Calculated properties

- otherwise H-passivated Si(110) surface, reaction Si3H8(g) → SiH(SiH3)2* + H* (dissociative adsorption) at two bonded surface atoms (bare Si and bare Si), 1.25 nm² simulation cell: r²SCAN+rVV10 (remark: not checked against measurements) adsorption energy before reaction (negative if bound) -0.62 eV, reaction energy (from the separated reactants to the product) -2.58 eV
- α-cristobalite SiO2(101) terminated by 4.9 non-geminal single silanol groups per nm², reaction O-H* + SiMe3(NHSiMe3) → O-SiMe3* + SiMe3(NH2) (first ligand exchange), 1.63 nm² simulation cell: r²SCAN+rVV10 (remark: not checked against measurements) adsorption energy before reaction (negative if bound) -0.93 eV, reaction energy (from the separated reactants to the separated products) -0.74 eV, reaction energy (from the separated reactants to the separated products, at the best site found) -0.83 eV, reaction energy (from the separated reactants to the adsorbed products, before desorption) -1.30 eV, desorption energy of the gaseous product 0.56 eV